Compound, Space group, Case, Method, Result
NiSi, #62, "Ga_Si–O_Ni pair with O off-center, MnP type structure, 96-site supercell, 2.95 Å apart, on lattice sites 2.26 Å apart, sharing no host neighbours, O beside 3 Si", r2SCAN, change in the relaxation volume on pairing -0.1 Å³; largest displacement of a host atom 0.31 Å; Bader charge of Ga 0.44 e; shortest Ga-Ni distance 2.42 Å; displacement of Ga off the lattice site 0.17 Å; Bader charge of O -1.73 e
Rh, #225, "pair of substitutional titanium atoms on the Rh sublattice, 108-site supercell, 2.89 Å apart, on lattice sites 2.69 Å apart, sharing 4 host neighbours", r2SCAN, change in the relaxation volume on pairing 0.1 Å³; largest displacement of a host atom 0.04 Å; Bader charge of Ti 1.50 e; shortest Ti-Rh distance 2.60 Å; displacement of Ti off the lattice site 0.10 Å
Ir, Fm-3m, "Mn-H pair (Mn on Ir's site and interstitial H), 108-site supercell, 1.76 Å apart, sharing 3 host neighbours, H beside 3 Ir", r2SCAN, change in the relaxation volume on pairing 0.7 Å³; largest displacement of a host atom 0.08 Å; Bader charge of Mn 0.99 e; shortest Mn-Ir distance 2.63 Å; displacement of Mn off the lattice site 0.12 Å; Bader charge of H -0.21 e
Ru, #194, "O_i–S_Ru defect pair, 96-site supercell, 3.34 Å apart, sharing no host neighbours, O beside 4 Ru", r2SCAN, change in the relaxation volume on pairing 0.3 Å³; largest displacement of a host atom 0.41 Å; Bader charge of O -0.97 e; shortest O-Ru distance 1.87 Å; Bader charge of S -0.55 e; shortest S-Ru distance 2.31 Å
Cu, #225, "pair of substitutional Al and Mo atoms on the Cu sublattice, 108-site supercell, 4.42 Å apart, on lattice sites 4.37 Å apart, sharing 2 host neighbours", r2SCAN, change in the relaxation volume on pairing -0.1 Å³; largest displacement of a host atom 0.05 Å; Bader charge of Al 1.76 e; shortest Al-Cu distance 2.53 Å; displacement of Al off the lattice site 0.03 Å; Bader charge of Mo 0.54 e
Mo, #229, "substitutional-interstitial Cu-B pair (Cu on the Mo site), 108-site supercell, 3.51 Å apart, sharing 2 host neighbours, B beside 6 Mo", r2SCAN, change in the relaxation volume on pairing 0.1 Å³; largest displacement of a host atom 0.43 Å; Bader charge of Cu -0.37 e; shortest Cu-Mo distance 2.74 Å; displacement of Cu off the lattice site 0.03 Å; Bader charge of B -1.01 e
RuAl, Pm-3m, "N-O pair (interstitial N and interstitial O), CsCl type structure, 108-site supercell, 4.22 Å apart, sharing 1 host neighbour, N beside 2 Al and 4 Ru, O beside 2 Al and 3 Ru", r2SCAN, change in the relaxation volume on pairing 0.2 Å³; largest displacement of a host atom 0.33 Å; Bader charge of N -1.70 e; shortest N-Al distance 1.82 Å; Bader charge of O -1.43 e; shortest O-Al distance 1.81 Å
CuAl2, #140, "substitutional-interstitial Mn-N pair (Mn on the Cu site), θ phase structure, 96-site supercell, 3.87 Å apart, sharing 1 host neighbour, N beside 4 Al", r2SCAN, change in the relaxation volume on pairing -0.3 Å³; largest displacement of a host atom 0.17 Å; Bader charge of Mn -1.90 e; shortest Mn-Cu distance 2.41 Å; displacement of Mn off the lattice site 0.01 Å; Bader charge of N -2.41 e